{"compound": "bare C54-TiSi2(001)", "system": "F atom (bonded to C, and to Ti of the surface) of intact adsorbed CHF3, coverage 0.64 per nm²", "method": "r2SCAN on r2SCAN+rVV10 geometries", "remark": "the thin slab distorts; the surface is metastable, as it has a lower form", "Bader charge of F (ground state) [e]": -0.70, "Bader charge of F (with the core hole, counting its charge) [e]": -0.01, "adsorbate's gain of Bader electrons with the core hole (which overstates the charge transfer)": 0.36}
{"compound": "amorphous SiO2 surface bearing 4.1 OH per square nanometer", "system": "etch step (*O)3Si(OH) + H3PO4(g) → (*O)2Si(OH)(OPO(OH)2) + *OH (H3PO4 breaking the Si-O back bond), Si center with Si-O distances of 1.59, 1.62, 1.64 and 1.65 Å before reaction, 1.65 Å bond cleaved, 1.45 nm² simulation cell", "method": "RPBE//r2SCAN+rVV10", "remark": "not checked against measurements; one patch of a glass that a learned potential made; one site of one small amorphous model; the surface is metastable, as it has a lower form", "adsorption energy before reaction (negative if bound) [eV]": -0.28, "reaction energy (from the separated reactants to the product) [eV]": -0.81, "reaction energy (from the separated reactants to the product, at the best site found) [eV]": -0.85}
{"compound": "gaseous WCl5(AsH3)", "system": "name: (arsine)pentachlorotungsten", "method": "ωB97M-V//ωB97X-D3(BJ)", "change in the cation's energy on relaxing from the neutral's geometry [eV]": -0.24, "change in the anion's energy on relaxing from the neutral's geometry [eV]": -0.32}
{"compound": "clean W(110) surface", "system": "C atom (in C8H22MoN4; bonded to 2 H and N, and to 3 W of the surface; one of 2 alike) of reacted Mo(NMe2)4 (split into C8H22MoN4 (on W) and 2 × H (on W)), coverage = 0.88/nm2", "method": "PBEsol ΔSCF on r2SCAN+rVV10 geometries", "remark": "not checked against measurements; other products may be lower", "core-level C 1s binding-energy shift (relative to C bonded to 3 H and N in gaseous Mo(NMe2)4, after adding the adsorbate-free surface's work function) [eV]": -0.41}
{"compound": "gaseous GeH(OMe)3", "system": "name: trimethoxygermane", "method": "binary-encounter-Bethe (BEB) theory on Hartree-Fock orbitals with an ωB97M-V threshold", "remark": "not checked against measurements", "total electron-impact ionization cross section at 100 eV [Å²]": 15.4, "total electron-impact ionization cross section at 200 eV [Å²]": 12.7, "total electron-impact ionization cross section at 500 eV [Å²]": 7.70, "total electron-impact ionization cross section at 1000 eV [Å²]": 4.72}
{"compound": "rutile TiO2", "system": "(001) film at +0.5% biaxial strain, space group P42/mnm, the ideal rutile cell's axes a ≤ b", "method": "DFT-LDA", "remark": "not checked against measurements", "lattice constant a [Å]": 4.574, "lattice constant b [Å]": 4.574, "lattice constant c [Å]": 2.910, "volume per formula unit [Å³]": 30.44}
{"compound": "the gas-phase reaction Ti(OiPr)4 + H2S → Ti(OiPr)3(SH) + iPrOH", "method": "transition-state theory on ωB97M(2)//PBE0-D3(BJ)", "remark": "not checked against measurements; the saddle lies below the separated products; the barrier from the reactants' complex may be much higher", "log10 of the rate per molecule in s⁻¹ under 100 Pa of the co-reactant (200 °C)": -1.8, "log10 of the rate per molecule in s⁻¹ under 100 Pa of the co-reactant (300 °C)": -1.1, "log10 of the rate per molecule in s⁻¹ under 100 Pa of the co-reactant (400 °C)": -0.7}
{"compound": "amorphous In-Ga-Zn oxide (In:Ga:Zn = 3:1:1)", "system": "In atom (neighbours O at 2.06, 2.07, 2.12, 2.12 and 2.40 Å; nearest metal Ga at 3.17 Å; 3.98 Å from the defect) at an O vacancy holding one H (charge 0; as H on metal; the missing O was bonded to 3 In and 1 Ga; nearest metals Ga at 1.6 Å, In at 2.3 Å, In at 2.5 Å, In at 3.6 Å and Ga at 3.8 Å)", "method": "HSE06 on r2SCAN geometries", "remark": "not checked against measurements; a learned potential made the glass; it may ionize in a larger cell; this method's Ga and In couplings were 30 to 70% too small in two measured radicals; the isotropic part lacks core polarization; this form is never the stable one in HSE06", "isotropic ¹¹⁵In hyperfine coupling [MHz]": 141, "principal ¹¹⁵In hyperfine value (smallest in size) [MHz]": 137, "principal ¹¹⁵In hyperfine value (middle in size) [MHz]": 137, "principal ¹¹⁵In hyperfine value (largest in size) [MHz]": 148}
{"compound": "the gas-phase dissociative ionization e⁻ + GaMe(OSiMe3) → GaMe + OSiMe3⁺ (rearranged) + 2 e⁻", "method": "PBE0-D3(BJ)//ωB97X-D3(BJ)", "remark": "not checked against measurements", "thermochemical threshold energy at 0 K [eV]": 9.08}
{"compound": "gaseous CH3CHF2", "system": "name: 1,1-difluoroethane", "method": "r2SCAN-D4//ωB97X-D3(BJ)", "remark": "this method's mean absolute error is over its lab check's limit", "vertical ionization energy [eV]": 12.01}
{"compound": "F⁻ formation from gaseous ZnFCl by electron-induced ion-pair dissociation, leaving ZnCl⁺", "method": "CCSD(T)//ωB97X-D3(BJ)", "remark": "not checked against measurements", "thermochemical threshold energy at 0 K [eV]": 10.81}
{"compound": "otherwise clean Si(001)-2×1 under −3.0% in-plane strain", "system": "reaction BH2* → BH* + H* (decomposition of an adsorbed fragment; the group's H moves to a surface Si atom that is three or more bonds from its site, and its B atom bonds to a surface Si atom that is two bonds from its site) at the two atoms of one dimer (Si-BH2 and Si-H), surface supercell of 2.22 nm²", "method": "HSE06-D3(BJ)//r2SCAN+rVV10", "remark": "not checked against measurements; the surface rearranged as it relaxed", "reaction energy (to the product, at the best site found) [eV]": -0.66}
{"compound": "InMe3 adsorbed on Ru(0001), with a full layer of H in fcc hollows", "system": "coverage 0.99 per nm², intact", "method": "r2SCAN+rVV10", "remark": "not checked against measurements", "adsorption energy (negative if bound) [eV]": -0.73}
{"compound": "wurtzite-type AlN with zinc substituted on 16.7% and hafnium on 16.7% of the cation sites", "system": "(0001)-oriented film at 0% biaxial strain, single Al32Zn8Hf8N48 special quasirandom structure", "method": "r2SCAN+rVV10", "remark": "not checked against measurements", "longitudinal sound speed along c at open circuit [km/s]": 7.56}
{"compound": "an isolated pair of neutral Ag and Au atoms", "system": "lowest electronic state found, relative to the separate atoms", "method": "scalar-relativistic ωB97M-V", "remark": "not checked against measurements", "interaction energy (1.5 Å apart) [eV]": 34.16, "interaction energy (1.6 Å apart) [eV]": 21.54, "interaction energy (1.8 Å apart) [eV]": 7.466, "interaction energy (2 Å apart) [eV]": 1.381, "interaction energy (2.2 Å apart) [eV]": -1.069, "interaction energy (2.4 Å apart) [eV]": -1.890}
{"compound": "corundum (aluminum oxide)", "system": "In_Al, q = 0", "method": "r2SCAN meta-GGA", "remark": "such values missed their lab check", "initial-state O 1s binding-energy shift from the perfect crystal (mean over 3 atoms 2.0 Å from the defect's centre) [eV]": 0.15, "initial-state O 1s binding-energy shift from the perfect crystal (mean over 3 atoms 2.2 Å from the defect's centre) [eV]": -0.08, "initial-state O 1s binding-energy shift from the perfect crystal (mean over 3 atoms 3.2 Å from the defect's centre) [eV]": 0.06, "initial-state O 1s binding-energy shift from the perfect crystal (mean over 3 atoms 4.2 Å from the defect's centre) [eV]": -0.12, "initial-state O 1s binding-energy shift from the perfect crystal (mean over 2 atoms 5.0 Å from the defect's centre) [eV]": 0.11}
{"compound": "amorphous oxide of In and Zn in the atomic ratio 1:3", "system": "H atom (of a hydroxyl; nearest O at 1.011 and 1.59 Å; its O has Zn at 1.97 Å (which has 5 O), In at 2.10 Å (6 O)) at interstitial H (charge +1; as a hydroxyl; nearest metals Zn at 2.3 Å, In at 2.5 Å, Zn at 2.7 Å, Zn at 2.7 Å and Zn at 2.8 Å)", "method": "LAK on r2SCAN geometries", "remark": "such values missed their lab check, which had only other elements; a learned potential made the glass; includes a lasting rearrangement of the glass", "quadrupole coupling C_Q of ²H [MHz]": 0.164, "field-gradient asymmetry η": 0.07}
{"compound": "amorphous InGaZnO4 quenched at 270 K/ps", "system": "O atom (bonded to 2 Ga and 1 Zn at 1.80 to 1.97 Å), non-defective cell, melt-quench realization 3", "method": "LAK on r2SCAN geometries", "remark": "such values missed their lab check; a learned potential made the glass", "quadrupole coupling C_Q of ¹⁷O [MHz]": 4.83}
{"compound": "gaseous Mg(OH)(OtBu)", "system": "name: (tert-butoxo)(hydroxo)magnesium", "method": "ωB97M-V//ωB97X-D3(BJ)", "change in the cation's energy on relaxing from the neutral's geometry [eV]": -0.46}
{"compound": "a free-standing (101) film of 8 cation layers cut from polar orthorhombic (Pca21) Hf0.5Zr0.5O2", "system": "polar axis c, Hf and Zr in alternate planes, with 4 H2O taken up on each face and 1 × (H⁺ taken off on the positive face and H⁺ added on the negative face) per 37 Å² cell", "method": "r2SCAN+rVV10", "remark": "not checked against measurements", "mean bond length in cation layer 1 (counted from the polarization's positive face) [Å]": 2.161, "mean bond length in cation layer 2 (counted from the polarization's positive face) [Å]": 2.137, "mean bond length in cation layer 3 (counted from the polarization's positive face) [Å]": 2.143, "mean bond length in cation layer 4 (counted from the polarization's positive face) [Å]": 2.139, "mean bond length in cation layer 5 (counted from the polarization's positive face) [Å]": 2.141, "mean bond length in cation layer 6 (counted from the polarization's positive face) [Å]": 2.139}
{"compound": "wurtzite AlN", "space_group": "P63mc", "system": "Ti on Al's site, in its lowest form at each charge", "method": "HSE06 hybrid DFT", "remark": "not checked against measurements", "change in formation energy at a hydrostatic volume change of -1.5% (charge -1, Fermi level at the valence band top) [meV]": 145, "change in formation energy at a hydrostatic volume change of +1.5% (charge -1, Fermi level at the valence band top) [meV]": -146, "change in formation energy at -2% biaxial strain in the (001) plane (charge -1, Fermi level at the valence band top) [meV]": 604, "change in formation energy at +2% biaxial strain in the (001) plane (charge -1, Fermi level at the valence band top) [meV]": -629, "change in formation energy at -1% strain under uniaxial stress along [100] in the most favourable orientation (charge -1, Fermi level at the valence band top) [meV]": 112, "change in formation energy at +1% strain under uniaxial stress along [100] in the most favourable orientation (charge -1, Fermi level at the valence band top) [meV]": -116}
{"compound": "bare CoSi2(111), ending in a Si-Co-Si trilayer", "system": "surface Si atom (bonded to 3 Co and 3 Si, and to F of the adsorbate; level with the adsorbate-free surface's top heavy atom) beside reacted SiF4 (split into F3Si (on Co) and F (on Si)), coverage 0.91 per nm²", "method": "r2SCAN ΔSCF on r2SCAN+rVV10 geometries", "remark": "its lab check passed, but had no case like this; other products may be lower", "core-level Si 2p3/2 binding energy (from the Fermi level, calibrated to one measured line) [eV]": 99.80, "core-level Si 2p3/2 binding-energy shift (relative to the substrate's own line) [eV]": 0.41, "initial-state part of the Si 2p3/2 shift (relative to the substrate's own line) [eV]": 0.25, "final-state (screening) part of the Si 2p3/2 shift (relative to the substrate's own line) [eV]": 0.16}
{"compound": "H transfer from adsorbed CH2CH to the Mo/Si-terminated tetragonal MoSi2(110) surface to give CH2C* and H*", "method": "harmonic transition-state theory on rev-vdW-DF2", "remark": "this method missed its lab check on barriers", "log10 of the forward rate constant in s⁻¹ (200 °C)": 8.8, "log10 of the forward rate constant in s⁻¹ (300 °C)": 9.6, "log10 of the forward rate constant in s⁻¹ (400 °C)": 10.1, "log10 of the backward rate constant in s⁻¹ (300 °C, per site at unit coverages)": 5.5}
{"compound": "zinc-blende SiGe", "system": "Pt_Si, ordered-alloy cell, N↑ − N↓ equivalent to 1 μB with defect charge +1 and 2 μB with defect charge 0", "method": "HSE06 hybrid DFT", "remark": "the same atoms are lower as another defect; the spin is unsure; such barriers missed their lab check, and real ones can be far lower", "Marcus capture barrier (electron capture at charge +1) [eV]": 0.98, "Marcus capture barrier (hole capture at charge 0) [eV]": 0.12}